DFT results

At the r²SCAN level, CaYZn2Ge2 [P-3m1, trigonal] (lattice parameters set to CaYCu2Ge2 values) (remark: doubtful: it relaxed to a cell whose proportions differ from the given one's by over 8%; without LO-TO splitting) shows a maximum zone-center phonon frequency (no LO-TO splitting) of 276 cm⁻¹.
At the r²SCAN level, MoIn4 [Im-3m, cubic] (remark: without LO-TO splitting) shows a maximum zone-center phonon frequency (no LO-TO splitting) of 238 cm⁻¹.
At the GGA-PBEsol level, BaLiIn3 [I-4m2] (remark: without LO-TO splitting) shows a maximum zone-center phonon frequency (no LO-TO splitting) of 280 cm⁻¹.
According to HSE, Ag3InSnBi [R3, rhombohedral] (remark: without LO-TO splitting) has a maximum zone-center phonon frequency (no LO-TO splitting) of 186 cm⁻¹.
At the r²SCAN+D3(BJ) level, SnPt2Se6 [P-3m1] (+1.5% biaxial strain in the (0001) plane, other dimensions held) (remark: without LO-TO splitting) shows a maximum zone-center phonon frequency (no LO-TO splitting) of 254 cm⁻¹.
At the PET-OMat-S (machine-learned potential) level, ZnWN2 [P6_3mc, hexagonal] (remark: without LO-TO splitting) shows a maximum zone-center phonon frequency (no LO-TO splitting) of 856 cm⁻¹.
According to GGA-PBEsol, Sr2Ca2AsS2Cl [Imm2, orthorhombic] (remark: without LO-TO splitting) has a maximum zone-center phonon frequency (no LO-TO splitting) of 234 cm⁻¹.
At the GFN1-xTB (tight binding) level, Al4NP3 [Amm2] (remark: without LO-TO splitting) shows a maximum zone-center phonon frequency (no LO-TO splitting) of 435 cm⁻¹.
According to N12, SiN2 [Pa-3, cubic] (+1% strain applied along the [111] axis) (remark: without LO-TO splitting) has a maximum zone-center phonon frequency (no LO-TO splitting) of 1018 cm⁻¹.
At the PET-OMat-S (machine-learned potential) level, Ir3In2Al [P4/mmm, tetragonal] (under biaxial strain of +1.2% in the (001) plane) (remark: without LO-TO splitting) shows a maximum zone-center phonon frequency (no LO-TO splitting) of 343 cm⁻¹.
At the GGA-PBEsol level, LaCu2GeSi [I4mm, tetragonal] (remark: without LO-TO splitting) shows a maximum zone-center phonon frequency (no LO-TO splitting) of 324 cm⁻¹.
At the GGA-PBEsol level, chalcopyrite ZnSnSb2 (-3% [110] uniaxial strain, lateral dimensions fixed) (remark: without LO-TO splitting) shows a maximum zone-center phonon frequency (no LO-TO splitting) of 216 cm⁻¹.
At the PET-OMat-S (machine-learned potential) level, SnNbGe2 [Pmc2_1, orthorhombic] (remark: without LO-TO splitting) shows a maximum zone-center phonon frequency (no LO-TO splitting) of 242 cm⁻¹.
According to r²SCAN+D3(BJ), Ca2Al2Se5 [P-3m1, trigonal] (remark: without LO-TO splitting) has a maximum zone-center phonon frequency (no LO-TO splitting) of 476 cm⁻¹.
According to r²SCAN, ordered Ge0.5Si0.5C [P-4m2, tetragonal] (remark: without LO-TO splitting) has a maximum zone-center phonon frequency (no LO-TO splitting) of 795 cm⁻¹.
At the r²SCAN+D3(BJ)-ATM level, NaIrS2 [P-3m1, trigonal] (remark: without LO-TO splitting) shows a maximum zone-center phonon frequency (no LO-TO splitting) of 350 cm⁻¹.
At the PET-OMAD-S (machine-learned potential) level, CaGaSiN [P4/nmm, tetragonal] (remark: without LO-TO splitting) shows a maximum zone-center phonon frequency (no LO-TO splitting) of 955 cm⁻¹.
According to r²SCAN, Ca3NF3 [Pm-3m, cubic] (remark: without LO-TO splitting) has a maximum zone-center phonon frequency (no LO-TO splitting) of 382 cm⁻¹.
At the GGA-PBEsol level, TiNi5 [Cmmm, orthorhombic] (-3% [001] uniaxial strain, lateral dimensions fixed) (remark: without LO-TO splitting) shows a maximum zone-center phonon frequency (no LO-TO splitting) of 306 cm⁻¹.
According to r²SCAN+D3(BJ), CdCN2 [R-3m, rhombohedral] ([11-20], [1-100] shear strain component = +2.4%) (remark: without LO-TO splitting) has a maximum zone-center phonon frequency (no LO-TO splitting) of 2053 cm⁻¹.
According to MACE-MPA-0 (machine-learned potential), NaO3 [P2_1, monoclinic] (remark: without LO-TO splitting) has a maximum zone-center phonon frequency (no LO-TO splitting) of 969 cm⁻¹.
According to GGA-PBEsol, HfZrW2Ge2 [I4mm] (on the lattice of HfZrV2Ge2) (remark: without LO-TO splitting) has a maximum zone-center phonon frequency (no LO-TO splitting) of 285 cm⁻¹.
According to GGA-PBEsol, Al3NP2 [P3m1, trigonal] (at 20 GPa) (remark: without LO-TO splitting) has a maximum zone-center phonon frequency (no LO-TO splitting) of 755 cm⁻¹.
According to r²SCAN, GaAl2NP2 [Imm2, orthorhombic] (at 4.5 GPa) (remark: without LO-TO splitting) has a maximum zone-center phonon frequency (no LO-TO splitting) of 738 cm⁻¹.
According to GGA-PBEsol, Ti6HfAl [P-6m2] (+1% biaxial strain in the (0001) plane, other dimensions held) (remark: without LO-TO splitting) has a maximum zone-center phonon frequency (no LO-TO splitting) of 274 cm⁻¹.
According to SevenNet-l3i5 (machine-learned potential), HgZn3OTe3 [R3m] (remark: without LO-TO splitting) has a maximum zone-center phonon frequency (no LO-TO splitting) of 490 cm⁻¹.
According to r²SCAN, Li3NbO4 [I4/mmm] (at 4.5 GPa) (remark: without LO-TO splitting) has a maximum zone-center phonon frequency (no LO-TO splitting) of 708 cm⁻¹.
According to GGA-PBEsol, NbIrPb [F-43m, cubic] (remark: without LO-TO splitting) has a maximum zone-center phonon frequency (no LO-TO splitting) of 182 cm⁻¹.
At the GGA-PBEsol level, Sr2CdP2 [P3m1] (remark: without LO-TO splitting) shows a maximum zone-center phonon frequency (no LO-TO splitting) of 236 cm⁻¹.
At the r²SCAN level, Cd2Sn2AsSb3 [C2] (-1.5% uniaxial strain along [100]) (remark: without LO-TO splitting) shows a maximum zone-center phonon frequency (no LO-TO splitting) of 210 cm⁻¹.
At the r²SCAN level, GaAlB3N5 [R3m, rhombohedral] (under biaxial strain of +1.5% in the (0001) plane) (remark: without LO-TO splitting) shows a maximum zone-center phonon frequency (no LO-TO splitting) of 1231 cm⁻¹.
At the GGA-PBEsol level, Ba2ScFeO6 [Fm-3m, cubic] (remark: not the ground state; without LO-TO splitting) shows a maximum zone-center phonon frequency (no LO-TO splitting) of 710 cm⁻¹.